aqueous [Bi(C3H4N2)2(H2O)6]³⁺ ion, dodecahedral, singlet, ligand bound by 2 ring N, protonated at ring N ×2; ligand, in any protonation state: imidazole / ωB97M-V/SMD//B3LYP-D4 with no outer waters / Wiberg bond order from Bi to the ligand's ring N: 0.45 / lowest Wiberg bond order from Bi to water: 0.14 / highest Wiberg bond order from Bi to water: 0.23